At the SCAN level, Ti4GaSn (P-6m2, hexagonal) ((0001)-plane biaxial strain: +1%) shows a D(E) averaged from about 0.2 eV below to about 0.2 eV above E_F of 0.966 states/eV per atom.

According to HSE06, Nb5CN4 (R-3m) has a D(E) averaged from about 0.2 eV below to about 0.2 eV above E_F of 0.372 states/eV per atom.

At the LDA level, CV2 (P-3m1) (+1.2% uniaxial strain along [0001]) shows a D(E) averaged from about 0.2 eV below to about 0.2 eV above E_F of 0.579 states/eV per atom and a Fermi velocity averaged over the Fermi surface of 2.047 10⁵ m/s.

According to r2SCAN-L, MnZn (P4/mmm, tetragonal) (in the unit cell of MnAl) has a D(E) averaged from about 0.2 eV below to about 0.2 eV above E_F of 0.656 states/eV per atom, a Fermi velocity averaged over the Fermi surface of 3.839 10⁵ m/s, a spin polarization near the Fermi level of -50.01 % and a maximum local spin moment of 3.160 μB. Experiment gives unstrained Mn0.50Zn0.50 (alloy, β1, CsCl type, Pm-3m) an ordered moment of 3.4 μB (for Mn, canted, total Mn moment, neutron diffraction).

According to v2-sregTM, ZrPt7 (Fm-3m, cubic) (uniaxially strained by -3% along [111]) has a D(E) averaged from about 0.2 eV below to about 0.2 eV above E_F of 0.958 states/eV per atom.

At the LDA level, Sb4GaAs5 (I-4, tetragonal) (in the unit cell of In4GaAs5) shows a D(E) averaged from about 0.2 eV below to about 0.2 eV above E_F of 0.523 states/eV per atom.

According to rSCAN, CoCu2Al4 (Cmmm) has a D(E) averaged from about 0.2 eV below to about 0.2 eV above E_F of 0.274 states/eV per atom.

According to LDA, Hf3Zr3NiSb2 (P-62m, hexagonal) has a D(E) averaged from about 0.2 eV below to about 0.2 eV above E_F of 0.731 states/eV per atom.

At the r2SCAN+rVV10 level, Sc4Bi2PSe (P4/mmm) shows a D(E) averaged from about 0.2 eV below to about 0.2 eV above E_F of 0.288 states/eV per atom.

According to HSE06, Nb3CrAl2Ge2 (P3m1, trigonal) (remark: not the ground state) has a D(E) averaged from about 0.2 eV below to about 0.2 eV above E_F of 0.408 states/eV per atom, a spin polarization near the Fermi level of 9.98 % and a maximum local spin moment of 3.913 μB.

According to LDA, Mn4SiC2As (P-6m2, hexagonal) (remark: not the ground state) has a D(E) averaged from about 0.2 eV below to about 0.2 eV above E_F of 0.810 states/eV per atom, a spin polarization near the Fermi level of -7.74 % and a maximum local spin moment of 1.283 μB.

According to rev-vdW-DF2, Ni2Cu2Al3 (I4mm, tetragonal) ((001)-plane biaxial strain: -2.4%) has a D(E) averaged from about 0.2 eV below to about 0.2 eV above E_F of 0.312 states/eV per atom.